Simulation summary

Crystal  System  Functional  Remark  Binding energy of 2 H relative to free atoms (positive = bound), with the Fermi level at the valence band maximum of amorphous HfO2 [eV]  E_bind(2 H) referenced to free atoms, positive for binding, at E_F = midgap of a-HfO2 [eV]
O vacancy with 2 added H atoms near the amorphous HfO2/amorphous SiO2 interface  distance from interface 1 into the amorphous HfO2: 1.2 Å  HSE06 hybrid DFT  one site in one model; a nearby site is lower; a lower state of another sort isn't counted; a lower structure may be missing; the passivant doesn't stay bonded at the defect; not checked against measurements  10.56  5.00